Calculated properties

CaSnO3 (calcium metastannate) in Pnma, no. 62 by HSE06 -> lattice thermal conductivity in its best direction at 300 K by the Boltzmann equation in HSE06 6.93 W/(m K)
CdGa4As4S in R3m, no. 160, temperature: 300 by HSE06 -> lattice thermal conductivity in its best direction at 300 K by the Boltzmann equation in HSE06 20.37 W/(m K), mean lattice thermal conductivity with one isotope of each element at 300 K by the Boltzmann equation in HSE06 17.39 W/(m K), share of the heat-carrying phonons' scattering that is by four-phonon collisions at 300 K by the Boltzmann equation in HSE06 11.1 %, free path beyond which half of the heat is carried at 300 K by the Boltzmann equation in HSE06 107.8 nm, lattice thermal conductivity along a at 300 K by the Boltzmann equation in HSE06 20.37 W/(m K), lattice thermal conductivity along b at 300 K by the Boltzmann equation in HSE06 20.37 W/(m K)
stannite AZTS by HSE06 -> lattice thermal conductivity in its best direction at 300 K by the Boltzmann equation in HSE06 2.30 W/(m K), rise in the lattice thermal conductivity in HSE06 at 300 K with one isotope of each element 0.86 %
BiMg2InN4 in Pmn21, no. 31 by HSE06 -> lattice thermal conductivity in its best direction at 300 K by the Boltzmann equation in HSE06 58.72 W/(m K)
Sr3AlN3 in P63/m, no. 176 by HSE06 -> lattice thermal conductivity in its best direction at 300 K by the Boltzmann equation in HSE06 6.58 W/(m K)
MgHgZn2O4 in I-42m, temperature: 300 by HSE06 -> lattice thermal conductivity in its best direction at 300 K by the Boltzmann equation in HSE06 6.79 W/(m K), mean lattice thermal conductivity with one isotope of each element at 300 K by the Boltzmann equation in HSE06 6.27 W/(m K), share of the heat-carrying phonons' scattering that is by four-phonon collisions at 300 K by the Boltzmann equation in HSE06 22.0 %, free path beyond which half of the heat is carried at 300 K by the Boltzmann equation in HSE06 47.1 nm, lattice thermal conductivity along a at 300 K by the Boltzmann equation in HSE06 6.79 W/(m K), lattice thermal conductivity along b at 300 K by the Boltzmann equation in HSE06 6.79 W/(m K)
BaYCuTe3 in Cmcm, no. 63 by HSE06 -> lattice thermal conductivity in its best direction at 300 K by the Boltzmann equation in HSE06 2.09 W/(m K)
MgZn2S3 in Cmc21, no. 36, temperature: 300 by HSE06 -> lattice thermal conductivity in its best direction at 300 K by the Boltzmann equation in HSE06 16.72 W/(m K), mean lattice thermal conductivity with one isotope of each element at 300 K by the Boltzmann equation in HSE06 15.95 W/(m K), share of the heat-carrying phonons' scattering that is by four-phonon collisions at 300 K by the Boltzmann equation in HSE06 9.5 %, free path beyond which half of the heat is carried at 300 K by the Boltzmann equation in HSE06 284.6 nm, lattice thermal conductivity along a at 300 K by the Boltzmann equation in HSE06 14.42 W/(m K), lattice thermal conductivity along b at 300 K by the Boltzmann equation in HSE06 15.36 W/(m K)
LiGe2N3 in Cmc21, no. 36 by HSE06 -> lattice thermal conductivity in its best direction at 300 K by the Boltzmann equation in HSE06 56.73 W/(m K)
ZrSi2O6 in C2/c, no. 15 by HSE06 -> lattice thermal conductivity in its best direction at 300 K by the Boltzmann equation in HSE06 12.92 W/(m K)
α-diantimony tritelluride, temperature: 300 by HSE06+D3 -> lattice thermal conductivity in its best direction at 300 K by the Boltzmann equation in HSE06 2.38 W/(m K), mean lattice thermal conductivity with one isotope of each element at 300 K by the Boltzmann equation in HSE06 2.04 W/(m K), share of the heat-carrying phonons' scattering that is by four-phonon collisions at 300 K by the Boltzmann equation in HSE06 8.2 %, free path beyond which half of the heat is carried at 300 K by the Boltzmann equation in HSE06 11.2 nm, lattice thermal conductivity along a at 300 K by the Boltzmann equation in HSE06 2.38 W/(m K), lattice thermal conductivity along b at 300 K by the Boltzmann equation in HSE06 2.38 W/(m K); vs experimental value: thermal conductivity = 4 W/(m K) (in the basal plane, bulk, approximate)
AlSiO3 in P-31m, temperature: 300 by HSE06 -> lattice thermal conductivity in its best direction at 300 K by the Boltzmann equation in HSE06 66.21 W/(m K), mean lattice thermal conductivity with one isotope of each element at 300 K by the Boltzmann equation in HSE06 59.55 W/(m K), share of the heat-carrying phonons' scattering that is by four-phonon collisions at 300 K by the Boltzmann equation in HSE06 1.8 %, free path beyond which half of the heat is carried at 300 K by the Boltzmann equation in HSE06 134.6 nm, lattice thermal conductivity along a at 300 K by the Boltzmann equation in HSE06 66.21 W/(m K), lattice thermal conductivity along b at 300 K by the Boltzmann equation in HSE06 66.21 W/(m K)
Ti2O(PO4)2 in C2/m, no. 12 by HSE06 -> lattice thermal conductivity in its best direction at 300 K by the Boltzmann equation in HSE06 7.76 W/(m K)
Na2Se2O7 in P-1, no. 2, temperature: 300 by HSE06 -> lattice thermal conductivity in its best direction at 300 K by the Boltzmann equation in HSE06 1.04 W/(m K), mean lattice thermal conductivity with one isotope of each element at 300 K by the Boltzmann equation in HSE06 0.85 W/(m K), share of the heat-carrying phonons' scattering that is by four-phonon collisions at 300 K by the Boltzmann equation in HSE06 29.4 %, free path beyond which half of the heat is carried at 300 K by the Boltzmann equation in HSE06 5.5 nm, lattice thermal conductivity along a at 300 K by the Boltzmann equation in HSE06 0.66 W/(m K), lattice thermal conductivity along b at 300 K by the Boltzmann equation in HSE06 0.99 W/(m K)
SrPtO3 in Cmcm, no. 63, temperature: 300 by HSE06 -> lattice thermal conductivity in its best direction at 300 K by the Boltzmann equation in HSE06 51.40 W/(m K), mean lattice thermal conductivity with one isotope of each element at 300 K by the Boltzmann equation in HSE06 29.49 W/(m K), share of the heat-carrying phonons' scattering that is by four-phonon collisions at 300 K by the Boltzmann equation in HSE06 5.0 %, free path beyond which half of the heat is carried at 300 K by the Boltzmann equation in HSE06 53.8 nm, lattice thermal conductivity along a at 300 K by the Boltzmann equation in HSE06 51.40 W/(m K), lattice thermal conductivity along b at 300 K by the Boltzmann equation in HSE06 12.78 W/(m K)
KInTe2 in I4/mcm, no. 140 by HSE06 -> lattice thermal conductivity in its best direction at 300 K by the Boltzmann equation in HSE06 2.28 W/(m K)
MnWO4 in P2/c, temperature: 300 by HSE06 (remark: without scattering by spins) -> lattice thermal conductivity in its best direction at 300 K by the Boltzmann equation in HSE06 6.44 W/(m K), mean lattice thermal conductivity with one isotope of each element at 300 K by the Boltzmann equation in HSE06 4.44 W/(m K), lattice thermal conductivity along a at 300 K by the Boltzmann equation in HSE06 4.14 W/(m K), lattice thermal conductivity along b at 300 K by the Boltzmann equation in HSE06 2.73 W/(m K), lattice thermal conductivity along c at 300 K by the Boltzmann equation in HSE06 6.39 W/(m K)
SbO2F in Cc, temperature: 300 by HSE06 -> lattice thermal conductivity in its best direction at 300 K by the Boltzmann equation in HSE06 14.82 W/(m K), mean lattice thermal conductivity with one isotope of each element at 300 K by the Boltzmann equation in HSE06 10.44 W/(m K), share of the heat-carrying phonons' scattering that is by four-phonon collisions at 300 K by the Boltzmann equation in HSE06 5.0 %, free path beyond which half of the heat is carried at 300 K by the Boltzmann equation in HSE06 36.3 nm, lattice thermal conductivity along a at 300 K by the Boltzmann equation in HSE06 11.39 W/(m K), lattice thermal conductivity along b at 300 K by the Boltzmann equation in HSE06 7.71 W/(m K)
ScGaN2 in Pmc21 by HSE06 -> lattice thermal conductivity in its best direction at 300 K by the Boltzmann equation in HSE06 50.46 W/(m K)
CaGa4O7 in C2/c, no. 15, temperature: 300 by HSE06 -> lattice thermal conductivity in its best direction at 300 K by the Boltzmann equation in HSE06 11.00 W/(m K), mean lattice thermal conductivity with one isotope of each element at 300 K by the Boltzmann equation in HSE06 8.50 W/(m K), share of the heat-carrying phonons' scattering that is by four-phonon collisions at 300 K by the Boltzmann equation in HSE06 7.2 %, free path beyond which half of the heat is carried at 300 K by the Boltzmann equation in HSE06 48.4 nm, lattice thermal conductivity along a at 300 K by the Boltzmann equation in HSE06 7.21 W/(m K), lattice thermal conductivity along b at 300 K by the Boltzmann equation in HSE06 7.12 W/(m K)
Nb2O5 (diniobium pentoxide) in C2, no. 5 by HSE06 -> lattice thermal conductivity in its best direction at 300 K by the Boltzmann equation in HSE06 4.22 W/(m K)
cubic scandium sesquioxide by HSE06 -> lattice thermal conductivity in its best direction at 300 K by the Boltzmann equation in HSE06 14.25 W/(m K), rise in the lattice thermal conductivity in HSE06 at 300 K with one isotope of each element 0.26 %
defect chalcopyrite zinc gallium telluride in I-4, no. 82 by HSE06 -> lattice thermal conductivity in its best direction at 300 K by the Boltzmann equation in HSE06 6.01 W/(m K), rise in the lattice thermal conductivity in HSE06 at 300 K with one isotope of each element 2.31 %
ZnInGaTe4 in I-4, no. 82, temperature: 300 by HSE06 -> lattice thermal conductivity in its best direction at 300 K by the Boltzmann equation in HSE06 4.32 W/(m K), mean lattice thermal conductivity with one isotope of each element at 300 K by the Boltzmann equation in HSE06 4.31 W/(m K), share of the heat-carrying phonons' scattering that is by four-phonon collisions at 300 K by the Boltzmann equation in HSE06 9.0 %, free path beyond which half of the heat is carried at 300 K by the Boltzmann equation in HSE06 86.9 nm, lattice thermal conductivity along a at 300 K by the Boltzmann equation in HSE06 4.32 W/(m K), lattice thermal conductivity along b at 300 K by the Boltzmann equation in HSE06 4.32 W/(m K)
Sc2GeSe in I41/amd, no. 141, temperature: 300, grain: 20 by HSE06 (remark: without scattering by electrons; metallic, and in good metals electrons carry most of the heat; the lattice part leaves out scattering by electrons, so may be too high) -> lattice thermal conductivity in its best direction at 300 K by the Boltzmann equation in HSE06 25.60 W/(m K), mean lattice thermal conductivity with one isotope of each element at 300 K by the Boltzmann equation in HSE06 24.40 W/(m K), lattice thermal conductivity along a at 300 K by the Boltzmann equation in HSE06 25.60 W/(m K), lattice thermal conductivity along b at 300 K by the Boltzmann equation in HSE06 25.60 W/(m K), lattice thermal conductivity along c at 300 K by the Boltzmann equation in HSE06 15.79 W/(m K)
zinc blende magnesium monosulfide by HSE06 -> lattice thermal conductivity in its best direction at 300 K by the Boltzmann equation in HSE06 42.40 W/(m K), rise in the lattice thermal conductivity in HSE06 at 300 K with one isotope of each element 6.1 %
Be2SnGeP4 in I-4 by HSE06 -> lattice thermal conductivity in its best direction at 300 K by the Boltzmann equation in HSE06 43.93 W/(m K)
magnesium metagermanate ilmenite, temperature: 300 by HSE06 -> lattice thermal conductivity in its best direction at 300 K by the Boltzmann equation in HSE06 17.56 W/(m K), mean lattice thermal conductivity with one isotope of each element at 300 K by the Boltzmann equation in HSE06 16.68 W/(m K), share of the heat-carrying phonons' scattering that is by four-phonon collisions at 300 K by the Boltzmann equation in HSE06 3.2 %, free path beyond which half of the heat is carried at 300 K by the Boltzmann equation in HSE06 61.9 nm, lattice thermal conductivity along a at 300 K by the Boltzmann equation in HSE06 17.56 W/(m K), lattice thermal conductivity along b at 300 K by the Boltzmann equation in HSE06 17.56 W/(m K)
cubic yttrium sesquioxide by HSE06 -> lattice thermal conductivity in its best direction at 300 K by the Boltzmann equation in HSE06 12.93 W/(m K)
wurtzite InP in P63mc by HSE06 -> lattice thermal conductivity in its best direction at 300 K by the Boltzmann equation in HSE06 70.85 W/(m K)
MgFeGaO4 in Imma, no. 74, temperature: 300 by HSE06 (remark: without scattering by spins) -> lattice thermal conductivity in its best direction at 300 K by the Boltzmann equation in HSE06 19.86 W/(m K), mean lattice thermal conductivity with one isotope of each element at 300 K by the Boltzmann equation in HSE06 19.73 W/(m K), lattice thermal conductivity along a at 300 K by the Boltzmann equation in HSE06 19.36 W/(m K), lattice thermal conductivity along b at 300 K by the Boltzmann equation in HSE06 19.57 W/(m K), lattice thermal conductivity along c at 300 K by the Boltzmann equation in HSE06 19.86 W/(m K)
LiCaSb in Pnma, no. 62 by HSE06 -> lattice thermal conductivity in its best direction at 300 K by the Boltzmann equation in HSE06 4.24 W/(m K)